Computed values

| Formula | Space group | Method | Result |
|---|---|---|---|
| LiZrS2 | R-3m | r2SCAN | average volume per atom 18 Å3/atom |
| bismuth monobromide | Cmcm | r2SCAN | density ρ 6.55 g/cm^3; decomposition energy (negative if stable) 87 meV atom⁻¹; atomization energy per atom 2.28 eV per atom; DOS at EF 0.02 per eV per atom |
| BaAgH | Cmcm | r2SCAN+rVV10 | total magnetic moment per atom 0.0 μB/atom |
| Rb | P63/mmc | r2SCAN+rVV10 | total magnetic moment per atom 0.0 μB/atom |